Simulation summary

Sr2Cu2S3 (C2/m) by r²SCAN + spin-orbit coupling (remark: The undoped crystal's own electrons and holes change the coefficient by 10 μV/K or more up to 10¹⁸ per cm³ at 900 K, and the second set's often at heavier doping and lower temperature too. Those values hang on the gap, and on giving electrons and holes the same relaxation time. r2SCAN usually makes a gap too narrow. HSE06 gives these bands a gap of 1.84 eV) → undoped electrical conductivity over relaxation time along the best-conducting direction at 600 K 0.00057 ×10¹⁸ per Ω m s, undoped electrical conductivity over relaxation time along the best-conducting direction at 900 K 0.030 ×10¹⁸ per Ω m s, second-largest eigenvalue of the σ/τ tensor at zero doping and 600 K 0.00055 ×10¹⁸ per Ω m s, second-largest eigenvalue of the σ/τ tensor at zero doping and 900 K 0.029 ×10¹⁸ per Ω m s, undoped electrical conductivity normalised by relaxation time τ (third principal axis, 600 K) 0.00027 ×10¹⁸ per Ω m s, undoped electrical conductivity normalised by relaxation time τ (third principal axis, 900 K) 0.012 ×10¹⁸ per Ω m s
tetragonal HfGeTe (P4/nmm) by r²SCAN + spin-orbit coupling (remark: The undoped crystal's own electrons and holes change the coefficient by 10 μV/K or more up to 10²¹ per cm³ at 300 K, up to 10²¹ at 600 K and up to 10²¹ at 900 K, and the second set's often at heavier doping and lower temperature too. Those values, of which some even have their sign reversed, hang on the overlap, and on giving electrons and holes the same relaxation time. r2SCAN can close a real gap. HSE06 gives these bands no gap) → undoped electrical conductivity over relaxation time along the a axis at 300 K 340 ×10¹⁸ per Ω m s, undoped electrical conductivity over relaxation time along the a axis at 600 K 340 ×10¹⁸ per Ω m s, undoped electrical conductivity over relaxation time along the a axis at 900 K 340 ×10¹⁸ per Ω m s, intrinsic c-axis conductivity normalised by the relaxation time τ at 300 K 32 ×10¹⁸ per Ω m s, intrinsic c-axis conductivity normalised by the relaxation time τ at 600 K 31 ×10¹⁸ per Ω m s, intrinsic c-axis conductivity normalised by the relaxation time τ at 900 K 32 ×10¹⁸ per Ω m s
ZrAl3-type Pd3Tl by r²SCAN + spin-orbit coupling (remark: The undoped crystal's own electrons and holes change the coefficient by 10 μV/K or more up to 10²¹ per cm³ at 300 K, up to 10²¹ at 600 K and up to 10²¹ at 900 K, and the second set's often at heavier doping and lower temperature too. Those values, of which some even have their sign reversed, hang on the overlap, and on giving electrons and holes the same relaxation time) → intrinsic conductivity per unit relaxation time (σ/τ) at T = 300 K 120 ×10¹⁸ per Ω m s, intrinsic conductivity per unit relaxation time (σ/τ) at T = 600 K 120 ×10¹⁸ per Ω m s, intrinsic conductivity per unit relaxation time (σ/τ) at T = 900 K 130 ×10¹⁸ per Ω m s
molybdenite (molybdenum disulfide) (P63/mmc) by HSE06 + spin-orbit coupling → intrinsic conductivity per unit relaxation time (σ/τ) at T = 900 K 0.0015 ×10¹⁸ per Ω m s
tetragonal Ru2Si3 (P-4c2) by HSE06 + spin-orbit coupling → undoped electrical conductivity over relaxation time along the a axis at 600 K 0.00081 ×10¹⁸ per Ω m s, undoped electrical conductivity over relaxation time along the a axis at 900 K 0.025 ×10¹⁸ per Ω m s, intrinsic c-axis conductivity normalised by the relaxation time τ at 600 K 0.0017 ×10¹⁸ per Ω m s, intrinsic c-axis conductivity normalised by the relaxation time τ at 900 K 0.049 ×10¹⁸ per Ω m s
hexagonal ScIr3B4 (P63/m) by r²SCAN + spin-orbit coupling (remark: The undoped crystal's own electrons and holes change the coefficient by 10 μV/K or more up to 10²¹ per cm³ at 300 K, up to 10²¹ at 600 K and up to 10²¹ at 900 K, and the second set's often at heavier doping and lower temperature too. Those values hang on the overlap, and on giving electrons and holes the same relaxation time. r2SCAN can close a real gap. HSE06 gives these bands no gap) → undoped electrical conductivity over relaxation time along the a axis at 300 K 36 ×10¹⁸ per Ω m s, undoped electrical conductivity over relaxation time along the a axis at 600 K 39 ×10¹⁸ per Ω m s, undoped electrical conductivity over relaxation time along the a axis at 900 K 41 ×10¹⁸ per Ω m s, intrinsic c-axis conductivity normalised by the relaxation time τ at 300 K 74 ×10¹⁸ per Ω m s, intrinsic c-axis conductivity normalised by the relaxation time τ at 600 K 77 ×10¹⁸ per Ω m s, intrinsic c-axis conductivity normalised by the relaxation time τ at 900 K 84 ×10¹⁸ per Ω m s
hexagonal ZrSe2 (zirconium diselenide) (P63mc) by HSE06 + spin-orbit coupling → undoped electrical conductivity over relaxation time along the a axis at 600 K 0.0026 ×10¹⁸ per Ω m s, undoped electrical conductivity over relaxation time along the a axis at 900 K 0.092 ×10¹⁸ per Ω m s, intrinsic c-axis conductivity normalised by the relaxation time τ at 600 K 0.00073 ×10¹⁸ per Ω m s, intrinsic c-axis conductivity normalised by the relaxation time τ at 900 K 0.027 ×10¹⁸ per Ω m s
trigonal Sr3TeSe2 (P-3m1) by r²SCAN + spin-orbit coupling → intrinsic conductivity per unit relaxation time (σ/τ) at T = 900 K 4.1e-05 ×10¹⁸ per Ω m s